DFT results

cubic V₁₂Ge₃As (Fm3̄) | PBEsol | mean atomic volume: 13.1 Å³ per atom
NiAs-type TiS, Cl incorporated on the S sublattice (Cl_S), substituted fraction x = 1/18 | LDA | electronic density of states near the Fermi level (within about 0.4 eV): 0.657 states/eV per atom
LiVSi₂O₆ pyroxene, (001) face, 4.9 Å slab | PBEsol | magnetic moment: 0.20 μB per atom
hexagonal Ca₃Sn (P6₃/mmc), (101̄1) face, 8.2 Å slab | HSE06 | calculated band-gap energy: 0.00 eV
monoclinic Cd₃SSeTe (Cc), (010) face, 11.3 Å slab | PBEsol | γ_surf: 0.29 J m-2
orthorhombic LaPtGa₂Al (Imm2), (100) face, 4.3 Å slab | PET-OMat-S (machine-learned potential) | γ_surf: 1.11 J m-2
In2Ga13Al9N15P9 (P31m), far pair | PBEsol | electronic density of states near the Fermi level (within about 0.4 eV): 0.079 states/eV per atom
cubic Rb₂TcCl₆ (Fm3̄m), Br incorporated on the Cl sublattice (Br_Cl), substituted fraction x = 1/24 | r2SCAN | electronic density of states near the Fermi level (within about 0.4 eV): 0.868 states/eV per atom
Au2SnSb (R3m), (11-20) surface, 8.3 Å film | vdW-DF-cx (remark: doubtful: it includes the strain energy of another functional's geometry) | γ_surf: 0.63 J m-2
SrCu, (11-20) film, about 8 Å thick, with Au for the outermost Cu | optB88-vdW | work function φ: 3.20 eV
orthorhombic CaGe₂O₅, Se incorporated on the Ge sublattice (Se_Ge) (6-fold site), substituted fraction x = 1/8 | HSE06 | substitution energy E_sub: 4.69 eV
rhombohedral NaLaSe₂ (R3̄m) | SCAN0 | calculated largest E_g near the Fermi energy: 4.029 eV | calculated gap between the highest occupied and lowest unoccupied levels: 4.029 eV
tetragonal Co₃Ga (I4/mmm) | MGGAC | magnetic moment: 1.15 μB per atom
tetragonal Fe₃Pt (I4/mmm) | PBEsol+DMFT | calculated band-gap energy: 0.00 eV
orthorhombic PtAg₂Cu₃ (Pmmm) | EAM (force field) | lowest zone-center optical phonon frequency (negative if imaginary): 46.92 cm⁻¹
tetragonal Y₂RhSi₂ (P4/mbm), (100) face, 13.0 Å slab | BLYP | electronic density of states near the Fermi level (within about 0.2 eV): 0.704 states/eV per atom